Simulation summary

r2SCAN predicts that the 99Ru Mössbauer spectrum of Y₄RuRh (space group I4₁/amd) has an isomer shift against Ru metal (Ru) of 0.35 mm/s, a quadrupole coupling (Ru) of -0.02 mm/s, a field gradient Vzz (Ru) of -0.31 ×10²¹ V/m² and a field gradient's asymmetry (Ru) of 0.00.
r2SCAN+rVV10 predicts that the 99Ru Mössbauer spectrum of La4RuCl5 (space group C2/m) has an isomer shift against Ru metal (Ru) of 0.46 mm/s, a quadrupole coupling (Ru) of 2.47 mm/s, a field gradient Vzz (Ru) of 31.8 ×10²¹ V/m² and a field gradient's asymmetry (Ru) of 0.72.
r2SCAN predicts that the 99Ru Mössbauer spectrum of Y4RuPt3 (space group P4/mmm) has an isomer shift against Ru metal (Ru) of -0.15 mm/s, a quadrupole coupling (Ru) of 0.27 mm/s, a field gradient Vzz (Ru) of 3.53 ×10²¹ V/m² and a field gradient's asymmetry (Ru) of 0.00.
r2SCAN gives the 99Ru Mössbauer spectrum of LaRuPdSi₂ (space group I-4m2) an isomer shift against Ru metal (Ru) of -0.37 mm/s, a quadrupole coupling (Ru) of -0.40 mm/s, a field gradient Vzz (Ru) of -5.22 ×10²¹ V/m² and a field gradient's asymmetry (Ru) of 0.00.
r2SCAN gives the 99Ru Mössbauer spectrum of Sc₂RuSn₂ (space group C2/m) an isomer shift against Ru metal (Ru) of -0.28 mm/s, a quadrupole coupling (Ru) of 0.50 mm/s, a field gradient Vzz (Ru) of 6.44 ×10²¹ V/m² and a field gradient's asymmetry (Ru) of 0.00.
r2SCAN predicts that the 99Ru Mössbauer spectrum of MgRu₄Sn₆ (space group I-42m) has an isomer shift against Ru metal (Ru) of -0.51 mm/s, a quadrupole coupling (Ru) of 0.62 mm/s, a field gradient Vzz (Ru) of 8.04 ×10²¹ V/m² and a field gradient's asymmetry (Ru) of 0.64.
r2SCAN predicts that the 99Ru Mössbauer spectrum of La₂MgRuO₆ (space group R-3) has an isomer shift against Ru metal (Ru) of -0.22 mm/s, a quadrupole coupling (Ru) of -1.36 mm/s, a field gradient Vzz (Ru) of -17.6 ×10²¹ V/m² and a field gradient's asymmetry (Ru) of 0.00.